[rev-vdW-DF2] adsorbed phosphorus atoms on the Al/Cu-terminated η2-CuAl(001) surface, indexed with b < c < a, periodic surface cell of 1.23 square nanometres (remark: not checked against measurements): mean formation energy per adsorbate (0.8 per nm², against PH3(g) and H2(g)) = -1.37 eV, mean formation energy per adsorbate (2.4 per nm², against PH3(g) and H2(g)) = -1.24 eV, mean formation energy per adsorbate (4.1 per nm², against PH3(g) and H2(g)) = -1.14 eV, mean formation energy per adsorbate (4.9 per nm², against PH3(g) and H2(g)) = -1.12 eV
[RPBE//rev-vdW-DF2] O* adlayer on Al/Cu-terminated θ-CuAl2(101), periodic surface cell of 1.41 square nanometres (remark: not checked against measurements): mean formation energy per adsorbate (0.7 per nm², against O2(g)) = -3.40 eV
[rev-vdW-DF2] acetylacetonate (acac) adlayer on Al/Ru-terminated RuAl(110), 1.77 nm² cell, acac: acetylacetonate (remark: not checked against measurements; the surface itself rearranges; a forced packing, past saturation): mean formation energy per adsorbate (4.5 per nm², against CH4(g), H2O(g) and H2(g)) = 5.03 eV
[rev-vdW-DF2] an adlayer of CH on Al-terminated D023-ZrAl3(110), 1.47 nm² cell (remark: not checked against measurements; the surface itself rearranges; at best metastable in rev-vdW-DF2): mean formation energy per adsorbate (12.2 per nm², against CH4(g) and H2(g)) = 1.77 eV
[r²SCAN+rVV10//rev-vdW-DF2] adlayer of Cp on Rh(100), periodic surface cell of 1.82 square nanometres (remark: not checked against measurements; a forced packing, past saturation): mean formation energy per adsorbate (3.9 per nm², against CH4(g) and H2(g)) = 4.64 eV
[RPBE//rev-vdW-DF2] atomic oxygen adsorbed as a layer on Al-terminated Ni2Al3(10-11), periodic surface cell of 1.21 square nanometres (remark: not checked against measurements; the surface itself rearranges; may be far too high, as forms that rebuild the surface were set aside): mean formation energy per adsorbate (13.2 per nm², against O2(g)) = -3.93 eV, mean formation energy per adsorbate (15.7 per nm², against O2(g)) = -3.75 eV